First-principles data

BaLaTi2S5 (P4/mmm); SevenNet-l3i5 (machine-learned potential); elastic stiffness coefficient c44 18.76 GPa; Poisson's ratio (Hill) 0.308; longitudinal wave speed c_L in a polycrystal 4.860 km s⁻¹; transverse elastic wave velocity in the polycrystal 2.561 km s⁻¹; Debye characteristic temperature from elastic data 301.1 K
Co2FeNi3 (P4/mmm); MEAM (force field); elastic stiffness coefficient c44 103.2 GPa; Poisson's ratio (Hill) 0.306; longitudinal wave speed c_L in a polycrystal 6.009 km s⁻¹; transverse elastic wave velocity in the polycrystal 3.179 km s⁻¹; Debye characteristic temperature from elastic data 472.9 K
Hf5Mn4Ru (P4/mmm); LDA (remark: doubtful); elastic stiffness coefficient c44 58.73 GPa; Poisson's ratio (Hill) 0.315; longitudinal wave speed c_L in a polycrystal 4.619 km s⁻¹; transverse elastic wave velocity in the polycrystal 2.401 km s⁻¹; Debye characteristic temperature from elastic data 324.7 K
Mg3Al2O6 (R3m); MACE-MPA-0 (machine-learned potential); elastic stiffness coefficient c44 49.07 GPa; Poisson's ratio (Hill) 0.365; longitudinal wave speed c_L in a polycrystal 8.379 km s⁻¹; transverse elastic wave velocity in the polycrystal 3.864 km s⁻¹; Debye characteristic temperature from elastic data 583.6 K
InGa6P3Sb4 (R3m); PET-OMat-S (machine-learned potential); elastic stiffness coefficient c44 26.12 GPa; Poisson's ratio (Hill) 0.267; Vickers hardness (empirical model) 4.205 GPa; longitudinal wave speed c_L in a polycrystal 4.217 km s⁻¹; transverse elastic wave velocity in the polycrystal 2.378 km s⁻¹; Debye characteristic temperature from elastic data 263.1 K
Zn6STe5 (P3m1); PET-OMat-S (machine-learned potential); elastic stiffness coefficient c44 17.64 GPa; Poisson's ratio (Hill) 0.301; longitudinal wave speed c_L in a polycrystal 3.703 km s⁻¹; transverse elastic wave velocity in the polycrystal 1.974 km s⁻¹; Debye characteristic temperature from elastic data 216.3 K
InAlPSb (P3m1); PBEsol+D3; elastic stiffness coefficient c44 21.46 GPa; Poisson's ratio (Hill) 0.297; Vickers hardness (empirical model) 4.333 GPa; longitudinal wave speed c_L in a polycrystal 4.692 km s⁻¹; transverse elastic wave velocity in the polycrystal 2.522 km s⁻¹; Debye characteristic temperature from elastic data 279.1 K
Pd4Co4Si3Ge (I4mm); PET-OMat-S (machine-learned potential); elastic stiffness coefficient c44 54.35 GPa; Poisson's ratio (Hill) 0.353; longitudinal wave speed c_L in a polycrystal 5.343 km s⁻¹; transverse elastic wave velocity in the polycrystal 2.547 km s⁻¹; Debye characteristic temperature from elastic data 361.5 K